First-principles data

Li-Pd-Cu compound LiPdCu6 (space group #129), 2/2 superlattice by DFT-PBEsol => bulk modulus 138 GPa
LaZrP2 (lanthanum zirconium phosphide) (space group #166) by SG4 => volume 21.5 Å³ per atom